DFT (r2SCAN) predicts that BeSe (space group F-43m) (in tension along [100], other stresses relaxed) has a length of the most stretched Be–Se bond at 0% tensile strain of 2.238 Å, a length of the most stretched Be–Se bond at 1% tensile strain of 2.241 Å, a length of the most stretched Be–Se bond at 2.5% tensile strain of 2.246 Å, a length of the most stretched Be–Se bond at 5% tensile strain of 2.257 Å, a length of the most stretched Be–Se bond at 7.5% tensile strain of 2.269 Å and a length of the most stretched Be–Se bond at 10% tensile strain of 2.283 Å.